Computed values

ordered Sr<sub>0.5</sub>Ca<sub>0.5</sub>AlO<sub>3</sub> (space group P4/mmm, no. 123), neutral Al monovacancy (VAl), 30-atom cell, from the pure elements by AM05 (remark: doubtful: it includes the strain energy of another functional's geometry) → formation energy 12.08 eV
Cd2Hg2Cl3I5 (space group Pmm2), neutral I interstitial, 24-atom cell, from the pure elements by DFT-LDA (remark: doubtful: it includes the strain energy of another functional's geometry) → formation energy 0.09 eV
LaPt<sub>3</sub>Si (space group Pm, no. 6), neutral Si monovacancy (VSi), 30-atom cell, from the pure elements by GGA-PBE (remark: doubtful: it includes the strain energy of another functional's geometry) → formation energy 2.25 eV
RuCoPd<sub>2</sub>Si<sub>8</sub> (space group P2/m, no. 10), neutral Si-on-Pd antisite (SiPd) (site 1 of 2), 24-atom cell, from the pure elements by r2SCAN meta-GGA (remark: doubtful: it includes the strain energy of another functional's geometry) → formation energy 2.15 eV
InGa<sub>4</sub>AlN<sub>6</sub> (space group Cm, no. 8), neutral native N interstitial (N<sub>i</sub>), 36-atom cell, from the pure elements by SevenNet-l3i5 (machine-learned potential) → formation energy 2.79 eV
ordered SnGe<sub>1.5</sub>Si<sub>0.5</sub>N<sub>4</sub> (space group C2/m, no. 12), neutral Ge monovacancy (VGe) (6-fold site), 28-atom cell, from the pure elements by MACE-MPA-0 (machine-learned potential) → formation energy 5.34 eV
LiBiO<sub>3</sub> (lithium bismuthate) (space group R-3, no. 148), neutral Bi monovacancy (VBi), 40-atom cell, from the pure elements by r2SCAN+rVV10 → formation energy 10.04 eV
InYAl<sub>2</sub>N<sub>4</sub> (space group P-42m, no. 111), neutral Al-on-Y antisite (AlY), 32-atom cell, from the pure elements by GGA-PBEsol → formation energy -0.23 eV
ordered InAl<sub>0.5</sub>Ga<sub>0.5</sub>O<sub>3</sub> (space group R3, no. 146), neutral In-on-Ga antisite (InGa), 40-atom cell, from the pure elements by SevenNet-0 (machine-learned potential) → formation energy 0.70 eV
Al<sub>2</sub>O<sub>3</sub> (aluminium oxide) (space group R3m, no. 160), neutral O monovacancy (VO) (site 3 of 3), 35-atom cell, Al-rich by PET-OMat-S (machine-learned potential) → formation energy 1.68 eV
HfTi<sub>5</sub>N<sub>6</sub> (space group P2/m, no. 10), neutral N monovacancy (VN) (site 3 of 4), 24-atom cell, from the pure elements by MACE-MPA-0 (machine-learned potential) → formation energy 2.70 eV
Ti2TaAl5 (space group P4/mmm), neutral Ta vacancy, 32-atom cell, from the pure elements by GGA-PBE (remark: doubtful: it includes the strain energy of another functional's geometry) → formation energy 1.39 eV
ordered Ge<sub>2.5</sub>Si<sub>0.5</sub>N<sub>4</sub> (space group R-3m, no. 166), neutral N monovacancy (VN) (next to 4 Ge), 28-atom cell, from the pure elements by DFT-LDA (remark: doubtful: it includes the strain energy of another functional's geometry) → formation energy 3.42 eV
Zr2InC MAX phase (space group P63/mmc), neutral Zr interstitial, 32-atom cell, from the pure elements by GGA-PBE (remark: doubtful: it includes the strain energy of another functional's geometry) → formation energy 4.71 eV
CrF<sub>3</sub> (chromium trifluoride) (space group R-3c, no. 167), neutral H interstitial (H<sub>i</sub>), 32-atom cell, Cr-rich by GGA-PBEsol → formation energy 1.12 eV
Ca<sub>3</sub>ZnCu<sub>2</sub>O<sub>6</sub> (space group P2/m, no. 10), neutral Zn-on-Cu antisite (ZnCu), 24-atom cell, from the pure elements by r2SCAN meta-GGA → formation energy -0.79 eV
ordered Ge<sub>0.25</sub>Si<sub>0.75</sub>O<sub>2</sub> (space group P2/m, no. 10), neutral Ge monovacancy (VGe), 48-atom cell, from the pure elements by SevenNet-l3i5 (machine-learned potential) → formation energy 10.26 eV
GeSiCSn (space group P3m1, no. 156), neutral native Si interstitial (Si<sub>i</sub>), 32-atom cell, from the pure elements by GGA-PBEsol (remark: doubtful) → formation energy 3.23 eV
AlPS2Se2 (space group P-4), neutral P interstitial, 24-atom cell, from the pure elements by PBE+D3 (remark: doubtful: it includes the strain energy of another functional's geometry) → formation energy 1.22 eV
In<sub>7</sub>P<sub>5</sub>As<sub>2</sub> (space group Cm, no. 8), neutral P-on-As antisite (PAs), 28-atom cell, from the pure elements by GGA-PBEsol → formation energy -0.03 eV
Ge3Si3N8 (space group C2), neutral Ge vacancy (site 1 of 2), 28-atom cell, from the pure elements by GGA-PBE → formation energy 7.74 eV
ordered Hf<sub>0.25</sub>Zr<sub>0.5</sub>Ti<sub>0.25</sub>O<sub>2</sub> (space group Pm, no. 6), neutral Zr monovacancy (VZr) (site 1 of 2), 24-atom cell, from the pure elements by MACE-MPA-0+D3(BJ) (machine-learned potential) → formation energy 15.36 eV
stishovite (silicon dioxide) (space group P4<sub>2</sub>/mnm, no. 136), neutral native O interstitial (O<sub>i</sub>), under -3.6% of biaxial strain in the (001) plane, 24-atom cell, Si-rich by r2SCAN meta-GGA (remark: doubtful: it includes the strain energy of another functional's geometry) → formation energy 10.30 eV
InAl<sub>2</sub>P<sub>2</sub>As (space group P3m1, no. 156), neutral Al monovacancy (VAl) (next to 1 As and 3 P), 24-atom cell, from the pure elements by r2SCAN meta-GGA (remark: doubtful: it includes the strain energy of another functional's geometry) → formation energy 4.99 eV